First-principles data

At the DFT (r2SCAN) level, crystalline W3TaC4 on amorphous HfO2 (remark: a learned potential made the glass) shows a work function of the metal surface exposed by separating the interface of 3.970 eV and an unrelaxed work of separation of 1.887 J/m².

According to DFT (r2SCAN), crystalline MoTa on amorphous Al2O3 with 4.5 O/nm² between them (remark: a learned potential made the glass) has a work function of the metal surface exposed by separating the interface of 4.968 eV and an unrelaxed work of separation of 2.011 J/m².

According to DFT (r2SCAN), largely disordered Hf3Cu on amorphous Al2O3, with 2 O/nm² at the interface (remark: a learned potential made the glass) has a work function of the metal surface exposed by separating the interface of 3.639 eV and an unrelaxed work of separation of 3.645 J/m².

At the DFT (r2SCAN) level, crystalline MgZr on amorphous HfO2, with 2 O/nm² at the interface (remark: a learned potential made the glass) shows a work function of the metal surface exposed by separating the interface of 3.726 eV and an unrelaxed work of separation of 3.267 J/m².

At the DFT (r2SCAN) level, WZr on amorphous ZrO2 (remark: a learned potential made the glass) shows a work function of the metal surface exposed by separating the interface of 3.494 eV and an unrelaxed work of separation of 3.665 J/m².

At the DFT (r2SCAN) level, Zn3Cd on amorphous HfO2 (remark: a learned potential made the glass) shows a work function of the metal surface exposed by separating the interface of 3.996 eV and an unrelaxed work of separation of 0.745 J/m².

At the DFT (r2SCAN) level, largely disordered BeTa on amorphous HfSiO4, with 2 O/nm² at the interface (remark: a learned potential made the glass) shows a work function of the metal surface exposed by separating the interface of 4.158 eV and an unrelaxed work of separation of 2.594 J/m².

At the DFT (r2SCAN) level, crystalline MoN on amorphous ZrO2 with 4.5 O/nm² between them (remark: a learned potential made the glass) shows a work function of the metal surface exposed by separating the interface of 5.861 eV.

At the DFT (r2SCAN) level, crystalline MoC on amorphous HfSiO4, with 4.5 O/nm² at the interface (remark: a learned potential made the glass) shows a work function of the metal surface exposed by separating the interface of 5.329 eV.

According to DFT (r2SCAN), crystalline Ni on amorphous ZrO2 (remark: a learned potential made the glass) has a work function of the metal surface exposed by separating the interface of 4.804 eV and an unrelaxed work of separation of 1.400 J/m².

At the DFT (r2SCAN) level, NbZr on amorphous Al2O3 (remark: a learned potential made the glass) shows a work function of the metal surface exposed by separating the interface of 3.415 eV and an unrelaxed work of separation of 3.592 J/m².

According to DFT (r2SCAN), LuTa on amorphous Al2O3 (remark: a learned potential made the glass) has a work function of the metal surface exposed by separating the interface of 2.985 eV and an unrelaxed work of separation of 3.607 J/m².

At the DFT (r2SCAN) level, Rh3Cr on amorphous Al2O3 (remark: a learned potential made the glass) shows a work function of the metal surface exposed by separating the interface of 4.558 eV and an unrelaxed work of separation of 1.651 J/m².

At the DFT (r2SCAN) level, largely disordered LaW on amorphous Al2O3, with 4.5 O/nm² at the interface (remark: a learned potential made the glass) shows a work function of the metal surface exposed by separating the interface of 2.607 eV.

According to DFT (r2SCAN), crystalline NbTi on amorphous Al2O3, with 2 O/nm² at the interface (remark: a learned potential made the glass) has a work function of the metal surface exposed by separating the interface of 4.299 eV and an unrelaxed work of separation of 3.028 J/m².

At the DFT (r2SCAN) level, AgOs on amorphous HfSiO4 (remark: a learned potential made the glass) shows a work function of the metal surface exposed by separating the interface of 4.041 eV and an unrelaxed work of separation of 0.399 J/m².

At the DFT (r2SCAN) level, crystalline ScZr on amorphous ZrO2, with 2 O/nm² at the interface (remark: a learned potential made the glass) shows a work function of the metal surface exposed by separating the interface of 3.635 eV and an unrelaxed work of separation of 4.547 J/m².

At the DFT (r2SCAN) level, crystalline NbN on amorphous HfSiO4 with 4.5 O/nm² between them (remark: a learned potential made the glass) shows a work function of the metal surface exposed by separating the interface of 5.735 eV.

At the DFT (r2SCAN) level, CoV on amorphous ZrO2 (remark: a learned potential made the glass) shows a work function of the metal surface exposed by separating the interface of 4.037 eV and an unrelaxed work of separation of 2.987 J/m².

At the DFT (r2SCAN) level, BaHf on amorphous HfO2 (remark: a learned potential made the glass) shows a work function of the metal surface exposed by separating the interface of 2.456 eV and an unrelaxed work of separation of 2.405 J/m².

According to DFT (r2SCAN), crystalline Ti3Al on amorphous Al2O3, with 4.5 O/nm² at the interface (remark: a learned potential made the glass) has a work function of the metal surface exposed by separating the interface of 4.171 eV and an unrelaxed work of separation of 2.626 J/m².

At the DFT (r2SCAN) level, crystalline MgNb on amorphous HfSiO4, with 7 O/nm² at the interface (remark: a learned potential made the glass) shows a work function of the metal surface exposed by separating the interface of 3.305 eV and an unrelaxed work of separation of 1.885 J/m².

At the DFT (r2SCAN) level, crystalline Hf3WN4 on amorphous ZrO2 (remark: a learned potential made the glass) shows a work function of the metal surface exposed by separating the interface of 4.221 eV and an unrelaxed work of separation of 1.395 J/m².

At the DFT (r2SCAN) level, largely disordered AlBe on amorphous ZrO2, with 7 O/nm² at the interface (remark: a learned potential made the glass) shows a work function of the metal surface exposed by separating the interface of 4.115 eV.

According to DFT (r2SCAN), CdCu on amorphous HfO2 (remark: a learned potential made the glass) has a work function of the metal surface exposed by separating the interface of 3.975 eV and an unrelaxed work of separation of 0.668 J/m².

According to DFT (r2SCAN), crystalline Ir on amorphous ZrO2, with 7 O/nm² at the interface (remark: a learned potential made the glass) has a work function of the metal surface exposed by separating the interface of 6.824 eV and an unrelaxed work of separation of 2.184 J/m².

At the DFT (r2SCAN) level, crystalline Ti3V on amorphous HfO2 with 2 O/nm² between them (remark: a learned potential made the glass) shows a work function of the metal surface exposed by separating the interface of 4.185 eV and an unrelaxed work of separation of 4.555 J/m².

According to DFT (r2SCAN), crystalline Nb3VC4 on amorphous Al2O3, with 4.5 O/nm² at the interface (remark: a learned potential made the glass) has a work function of the metal surface exposed by separating the interface of 4.923 eV.

At the DFT (r2SCAN) level, Al3Ni on amorphous HfSiO4 (remark: a learned potential made the glass) shows a work function of the metal surface exposed by separating the interface of 4.145 eV and an unrelaxed work of separation of 1.108 J/m².

According to DFT (r2SCAN), crystalline TiV on amorphous ZrO2 (remark: a learned potential made the glass) has a work function of the metal surface exposed by separating the interface of 4.103 eV and an unrelaxed work of separation of 4.641 J/m².

At the DFT (r2SCAN) level, TiSi on amorphous ZrO2 (remark: a learned potential made the glass) shows a work function of the metal surface exposed by separating the interface of 3.587 eV and an unrelaxed work of separation of 2.430 J/m².

According to DFT (r2SCAN), crystalline WZrC2 on amorphous Al2O3, with 4.5 O/nm² at the interface (remark: a learned potential made the glass) has a work function of the metal surface exposed by separating the interface of 4.703 eV.